DFT results

Task: estimate the PET-OMAD-S (machine-learned potential) result for marcasite FeTe2.
Answer: G_VRH 66.22 GPa, VRH Young's modulus 163.6 GPa, Poisson's ratio νH in the Hill approximation 0.235, longitudinal wave velocity of the polycrystalline aggregate 4.785 km s⁻¹, speed of sound (shear waves, polycrystal) 2.816 km s⁻¹ and θD^el 338.9 K

Task: estimate the r²SCAN result for VZrCrRu (P4mm) (lattice fixed to that of TaZrCrRu) (remark: doubtful).
Answer: mean nearest-neighbour distance 2.715 Å and mean distance d_avg of the 8 nearest atoms from the V site 2.674 Å

Q: What does B3LYP give for CsScSe2 (R-3m) (lattice fixed to that of CsScS2)?
A: The calculated smallest direct gap is 3.295 eV.

Q: What does HSE06 give for HfZrInAl (P4mm)?
A: The elastic stiffness constant C13 is 65.89 GPa, the elastic stiffness constant C33 is 179.4 GPa, the elastic stiffness constant C44 is 84.43 GPa, the Poisson's ratio νH in the Hill approximation is 0.253, the longitudinal wave velocity of the polycrystalline aggregate is 4.772 km s⁻¹ and the speed of sound (shear waves, polycrystal) is 2.745 km s⁻¹.

Task: estimate the PBEsol result for KRbZnSe2 (Ima2).
Answer: E_form -1.02 eV/atom

Q: What does PBEsol+D3(BJ) give for HgZn3S4 (Cm)?
A: The average volume per atom is 20.1 A^3/atom.

Task: estimate the r²SCAN result for In4SiGeS2Te4 (Amm2) (1.5 GPa) (remark: doubtful: this method may have relaxed the cell to another structure than the given one).
Answer: D(E) averaged from about 0.4 eV below to about 0.4 eV above EF 0.379 states/eV per atom

Q: What does HSE06 give for BaLa (P-3m1)?
A: The lowest zone-center optical phonon frequency (negative if imaginary) is 21.15 cm-1.